Simulation summary

crystal	symmetry	system	theory	Poisson's ratio (Hill average)	longitudinal speed of sound in a polycrystal [km/s]	transverse speed of sound in a polycrystal [km/s]	elastic Debye temperature [K]	measured
RbBr	Fm3̄m, #225	in the unit cell of RbI	GGA-PBE	0.151	1.817	1.165	101.7	unstrained RbBr (NaCl structure, Fm-3m): Debye temperature 135 K (298 K, from Debye-Waller factors, X-ray/neutron diffraction or Mossbauer); unstrained RbBr (rock salt, Fm-3m): Poisson's ratio 0.297 (single crystal, 300 K, Hill average of measured single-crystal constants, ultrasonic pulse), longitudinal speed of sound 2.585 km/s (single crystal, 295 K, Hill average of single-crystal constants, ultrasonic pulse), transverse speed of sound 1.387 km/s (single crystal, 295 K, Hill average of single-crystal constants, ultrasonic pulse)